- C28H22O2S4 (#14), pressure: 3 GPa: HSE06+D3(BJ) calculated band gap E_g 1.5 eV